Ba(NO2)2·H2O (space group P6_5) by HSE06 → computed band gap 4.4 eV
SrWON2 (space group Pca2_1) by HSE06 → computed band gap 2.0 eV
Lu2Br3 (space group C2/m) by r2SCAN+rVV10 → computed band gap 0.9 eV
C2H3Cd2N3O5S (space group C2/c) by HSE06 → computed band gap 5.4 eV
BaCo2(P2O7)2 (space group P-1) by HSE06 → computed band gap 3.0 eV
Bi2CuIrO8 (space group Cmmm) by HSE06 → computed band gap 0.0 eV
K3Ag2MgF9 (space group P4/mmm) by HSE06 → computed band gap 0.0 eV
SrPd3O6 (space group Cmmm) by HSE06 → computed band gap 1.0 eV
Li3CrF6 (space group C2/c) by HSE06 → computed band gap 5.8 eV
Ba4CaHf3O12 (space group Im-3m) by r2SCAN → computed band gap 0.0 eV
AsPO4 (space group P2_1/m) by r2SCAN+rVV10 → computed band gap 5.1 eV
SrAg4Ge2 (space group Cmmm) by r2SCAN → computed band gap 0.0 eV
CePN3 (space group Cmcm) by HSE06 → computed band gap 2.5 eV
ZrIrPdGa (space group F-43m) by HSE06 → computed band gap 0.0 eV
Sr2Mg3F10 (space group C2/m) by HSE06 → computed band gap 9.2 eV
BaNiN (space group P4_2/mmc) by r2SCAN → computed band gap 0.0 eV
Rh7Al3 (space group C2/m) by r2SCAN → computed band gap 0.0 eV
Ca2GdOsO6 (space group C2/m) by HSE06 → computed band gap 2.3 eV
C12H12N2O5 (space group P-1) by r2SCAN+rVV10 → computed band gap 2.4 eV
C12H16BrNO3 (space group P-1) by HSE06 → computed band gap 4.9 eV
C9H7ClN2S2 (space group P2_1) by HSE06 → computed band gap 2.5 eV
HgCrO4 (space group P21/c) by HSE06 → computed band gap 3.0 eV
RbHPO3F (space group P21/c) by HSE06 → computed band gap 7.2 eV
RbNa2UBr6 (space group R3) by r2SCAN+U → computed band gap 2.6 eV